| Compound | Symmetry | Case | Method | Result |
|---|---|---|---|---|
| TiWNbC3 | Cm | - | r2SCAN | electronic density of states near the Fermi level (within about 0.2 eV) 0.586 states/eV per atom; Drude ħω_p (rms average over x, y and z) 2.974 eV; orientationally averaged ρλ figure of merit 13.88 10⁻¹⁶ Ω m² |
| Sn2Hf2O | P4/mmm | - | r2SCAN | electronic density of states near the Fermi level (within about 0.2 eV) 0.348 states/eV per atom |
| GaIr2Mg | P4/mmm | +1.5% biaxial strain in the (100) plane, other dimensions held | HSE06 | electronic density of states near the Fermi level (within about 0.2 eV) 0.213 states/eV per atom; ⟨v_F⟩ 10.99 10⁵ m/s; elastic strain energy 9.385 meV atom⁻¹; mean biaxial stress (tension positive) 6.881 GPa |
| Sc3CPb | Pm-3m | - | r²SCAN+rVV10 | electronic density of states near the Fermi level (within about 0.2 eV) 0.484 states/eV per atom |
| AlMn3Cr2 | P4/mmm | - | PBEsol | electronic density of states near the Fermi level (within about 0.2 eV) 0.701 states/eV per atom |
| AlHg3La | I4mm | -1% biaxial strain in the (001) plane | PBEsol | electronic density of states near the Fermi level (within about 0.2 eV) 0.428 states/eV per atom; elastic strain energy 1.167 meV atom⁻¹; mean biaxial stress (tension positive) -0.854 GPa |
| AlPt2CaSr | Imm2 | - | r2SCAN | electronic density of states near the Fermi level (within about 0.2 eV) 0.352 states/eV per atom |
| TiP4 | C2/m | - | PBEsol | electronic density of states near the Fermi level (within about 0.2 eV) 0.450 states/eV per atom; Hill shear modulus 71.14 GPa; Young's modulus E in the Hill approximation 176.4 GPa; Drude ħω_p (rms average over x, y and z) 3.784 eV; orientationally averaged ρλ figure of merit 16.85 10⁻¹⁶ Ω m²; Poisson's ratio (Voigt–Reuss–Hill average) 0.239 |